Formula & Space group & Case & Theory & Remark & Calculated band gap [eV] & expt. \\
\hline
InBiV$_{2}$O$_{8}$ & I-4 & superlattice with 1/1 periodicity & MS0 & - & 1.9 & - \\
Rb$_{2}$SrCaP$_{2}$ & P-4m2 & - & HSE06 & - & 2.0 & - \\
YLuAg2Te4 & P-3m1 & 2 + 2 superlattice & HSE06 & - & 1.2 & - \\
Nb$_{2}$IrPtSi$_{2}$ & P2$_{1}$/c & superlattice with 2/2 periodicity & HSE12 & - & 0.0 & - \\
Zn$_{4}$S$_{2}$SeTe & I-4 & - & DD-RSH-CAM & - & 2.8 & - \\
Ti$_{2}$FeCoNi$_{2}$GaAl & Pmm2 & superlattice with 1/1 periodicity & PBEsol+DMFT & - & 0.0 & - \\
LaLuV$_{2}$O$_{8}$ & I-4m2 & superlattice with 1/1 periodicity & B3PW91 & - & 4.7 & - \\
MgZnC$_{3}$ & P2/c & superlattice with 2/2 periodicity & HSEsol & - & 1.6 & - \\
Al$_{6}$BiSbTe$_{4}$ & P4/mmm & superlattice with 1/1 periodicity & BEEF-vdW & - & 0.0 & - \\
ZrSnO$_{4}$ & Pmmn & superlattice with 2/2 periodicity & RS-DDH & - & 3.8 & - \\
scandium tantalum iridium antimonide (ScTaIr2Sb2) & No. 31 & - & HLE17 & - & 0.6 & - \\
Sr6SeTeS4 & No. 5 & - & M08-SO & - & 4.6 & - \\
RbAlAs & C2/m & - & HSE06 & - & 1.0 & - \\
In$_{2}$O & - & 2D sheet, 2L, θ = 0°, In aligned over a deeper In atom & HSE06 & - & 0.0 & - \\
TiTa & Pmmn & - & r2SCAN+SOC & - & 0.0 & - \\
LaZrCo$_{2}$SiGe & P2/m & superlattice with 1/1 periodicity & PBEsol & - & 0.0 & - \\
NiAs-type IrSn & - & - & LDA & - & 0.0 & - \\
Mn$_{2}$Cu$_{5}$Ni$_{5}$ & Pmm2 & superlattice with 1/1 periodicity & HSE06 & not the ground state & 0.0 & - \\
Y$_{3}$Ru$_{2}$Zn & P4/mmm & - & r2SCAN & - & 0.0 & - \\
HfCoPdIn & P4/nmm & - & r2SCAN & - & 0.0 & - \\
InSn & P-3m1 & superlattice with 2/2 periodicity & LDA & - & 0.0 & InSn (phase not stated): band gap 0 eV (a metal, no gap) \\
Ir$_{4}$CoPtNi$_{2}$ & P-4m2 & superlattice with 2/2 periodicity & AM05 & - & 0.0 & - \\
UCo$_{4}$Sn & F-43m & - & PBEsol & - & 0.0 & - \\
Ni$_{6}$CuAu & P2/c & superlattice with 2/2 periodicity & r2SCAN & - & 0.0 & - \\